{"formula": "gaseous ZrCp2Cl", "case": "name: chlorobis(cyclopentadienyl)zirconium", "xc": "r²SCAN-D4//ωB97X-D3(BJ)", "remark": "not checked against measurements; a ground state's spin is unsure", "adiabatic electron affinity [eV]": 0.48, "anion vertical detachment energy [eV]": 0.57}
{"formula": "gaseous AsMe(NHMe)", "case": "name: methyl(methylamido)arsenic", "xc": "ωB97M-V//ωB97X-D3(BJ)", "remark": "not checked against measurements", "adiabatic electron affinity [eV]": 0.60}
{"formula": "gaseous SO2Cl2", "case": "name: sulfuryl chloride", "xc": "ωB97M-V//ωB97X-D3(BJ)", "adiabatic electron affinity [eV]": 2.74}
{"formula": "gaseous MoCp2(OMe)2", "case": "name: bis(cyclopentadienyl)dimethoxomolybdenum", "xc": "B2GP-PLYP-D3(BJ)//ωB97X-D3(BJ)", "remark": "not checked against measurements; a ground state's spin is unsure", "adiabatic electron affinity (the anion is rearranged) [eV]": 0.38, "anion vertical detachment energy (the anion is rearranged) [eV]": 1.77}
{"formula": "gaseous Hf(NMe2)3(NEtMe)", "case": "name: tris(dimethylamido)(ethylmethylamido)hafnium", "xc": "ωB97M-V//ωB97X-D3(BJ)", "remark": "not checked against measurements; the ion is at best metastable", "adiabatic electron affinity [eV]": -0.72, "anion vertical detachment energy [eV]": 0.42}
{"formula": "gaseous SOF2", "case": "name: thionyl fluoride", "xc": "PBE0-D3(BJ)//ωB97X-D3(BJ)", "remark": "this method's mean absolute error is over its lab check's limit", "adiabatic electron affinity [eV]": 1.20}
{"formula": "gaseous Al(CH2tBu)Cl2", "case": "name: dichloro(neopentyl)aluminium", "xc": "ωB97M-V//ωB97X-D3(BJ)", "remark": "not checked against measurements", "adiabatic electron affinity [eV]": 0.72, "anion vertical detachment energy [eV]": 1.81}
{"formula": "gaseous c-C4F8", "case": "name: octafluorocyclobutane", "xc": "PBE0-D3(BJ)//ωB97X-D3(BJ)", "remark": "this method's mean absolute error is over its lab check's limit", "adiabatic electron affinity [eV]": 0.77}
{"formula": "gaseous Ru(C6H6)(cod)", "case": "name: (benzene)(1,5-cyclooctadiene)ruthenium", "xc": "B2GP-PLYP-D3(BJ)//ωB97X-D3(BJ)", "remark": "not checked against measurements; the ion is at best metastable", "adiabatic electron affinity [eV]": -0.49, "anion vertical detachment energy [eV]": 0.17}
{"formula": "gaseous benzotriazole", "xc": "ωB97M-V//ωB97X-D3(BJ)", "remark": "more diffuse functions might bind the anion more; the ion is at best metastable; a dipole-bound anion wouldn't show in this basis", "adiabatic electron affinity [eV]": -0.13}
{"formula": "gaseous GaCl(NH3)", "case": "name: amminechlorogallium", "xc": "ωB97M-V//ωB97X-D3(BJ)", "remark": "not checked against measurements; the ion is at best metastable; a dipole-bound anion wouldn't show in this basis", "adiabatic electron affinity (the anion is in loosely held pieces) [eV]": -0.02}
{"formula": "gaseous CF3OCHF2", "case": "name: difluoromethyl trifluoromethyl ether", "xc": "r²SCAN-D4//ωB97X-D3(BJ)", "remark": "not checked against measurements", "adiabatic electron affinity (the anion is in loosely held pieces) [eV]": 0.67, "anion vertical detachment energy (the anion is in loosely held pieces) [eV]": 4.64}
{"formula": "gaseous GeCl(CO)", "case": "name: carbonylchlorogermanium", "xc": "ωB97M-V//ωB97X-D3(BJ)", "remark": "not checked against measurements", "adiabatic electron affinity [eV]": 1.47}
{"formula": "gaseous SnH3(tBu)", "case": "name: (tert-butyl)trihydridotin", "xc": "CCSD(T)//ωB97X-D3(BJ)", "remark": "not checked against measurements; the ion is at best metastable", "adiabatic electron affinity [eV]": -0.42, "anion vertical detachment energy [eV]": 0.83}
{"formula": "gaseous CH3NNH2", "xc": "ωB97M-V//ωB97X-D3(BJ)", "remark": "not checked against measurements; the ion is at best metastable", "adiabatic electron affinity [eV]": -0.16}
{"formula": "gaseous BCl2Br", "case": "name: bromodichloroborane", "xc": "r²SCAN-D4//ωB97X-D3(BJ)", "remark": "not checked against measurements", "adiabatic electron affinity [eV]": 0.80, "anion vertical detachment energy [eV]": 1.93}
{"formula": "gaseous RuBr(CO)3", "case": "name: bromotricarbonylruthenium", "xc": "ωB97M-V//ωB97X-D3(BJ)", "remark": "not checked against measurements; unsure, as CCSD(T) disagrees", "adiabatic electron affinity [eV]": 2.59}
{"formula": "gaseous Bi(NH2)3", "case": "name: triamidobismuth", "xc": "ωB97M-V//ωB97X-D3(BJ)", "remark": "not checked against measurements; the ion is at best metastable; a dipole-bound anion wouldn't show in this basis", "adiabatic electron affinity [eV]": -0.04}
{"formula": "gaseous Ru(PhEt)(chd)", "case": "name: (1,3-cyclohexadiene)(ethylbenzene)ruthenium", "xc": "r²SCAN-D4//ωB97X-D3(BJ)", "remark": "not checked against measurements; the ion is at best metastable", "adiabatic electron affinity [eV]": -0.42, "anion vertical detachment energy [eV]": 0.33}
{"formula": "gaseous BH(NH3)", "case": "name: amminehydridoboron", "xc": "ωB97M-V//ωB97X-D3(BJ)", "remark": "not checked against measurements; a ground state's spin is unsure; the ion is at best metastable; a dipole-bound anion wouldn't show in this basis", "adiabatic electron affinity (the anion is in loosely held pieces) [eV]": -0.23}
{"formula": "gaseous Ga(NH2)3", "case": "name: triamidogallium", "xc": "B2GP-PLYP-D3(BJ)//ωB97X-D3(BJ)", "remark": "not checked against measurements; the ion is at best metastable", "adiabatic electron affinity [eV]": -0.27, "anion vertical detachment energy [eV]": 0.59}
{"formula": "gaseous AlCl3(thf)", "case": "name: trichloro(tetrahydrofuran)aluminium", "xc": "r²SCAN-D4//ωB97X-D3(BJ)", "remark": "not checked against measurements; the ion is at best metastable; a dipole-bound anion wouldn't show in this basis", "adiabatic electron affinity (the anion is in loosely held pieces) [eV]": 0.19}
{"formula": "gaseous CH2=C=O", "case": "name: ketene", "xc": "CCSD(T)//ωB97X-D3(BJ)", "remark": "the ion is at best metastable", "adiabatic electron affinity [eV]": -0.32}
{"formula": "gaseous SiEt3", "case": "name: triethylsilicon", "xc": "ωB97M-V//ωB97X-D3(BJ)", "adiabatic electron affinity [eV]": 1.06}